DFT results

Mn$_2$IrRh$_2$PtAl$_2$ in I$\bar{4}$ / r²SCAN+rVV10 / volume per atom: 13.7 Å³ per atom